Calculated properties

Ru segregated at the Σ7 (321)[-111] symmetric tilt grain boundary in fcc Rh (one solute atom per 0.81 nm²) was studied in r²SCAN (remark: not checked against measurements; the host has moments that may be an artifact), where its ΔE$_{seg}$,FS from substitutional bulk Rh, minimum-energy site on either fracture surface, negative if bound equals -0.07 eV.
Within r²SCAN, Ru segregated to the coincidence interface between Rh(111) and N-terminated wurtzite AlN(000-1) (one solute atom per 0.75 nm², matched at 4:3 surface cells, rotated by 30°, AlN strained by -0.1% and -0.1%) (remark: not checked against measurements; an idealized interface, with no sites tried inside the AlN) is found to have a surface segregation energy, substitutional solute in bulk Rh to the Rh fracture surface, negative if bound of -0.10 eV.
interfacial Si in the Rh(111)/SiO$_{2}$(0001) coincidence interface (crystalline SiO$_{2}$, α-quartz structure, O-terminated) (one solute atom per 0.81 nm², matched at 13:4 surface cells, rotated by 13.9°, SiO2 strained by -1.5% and -1.5%) was studied in r²SCAN (remark: not checked against measurements; an idealized interface, with no sites tried inside the SiO2; may depend strongly on the coverage; the host has moments that may be an artifact; the fracture surfaces are metastable; the bare oxygen-rich face may have a lower form), where its surface segregation energy, substitutional solute in bulk Rh to the Rh fracture surface, negative if bound equals -1.27 eV.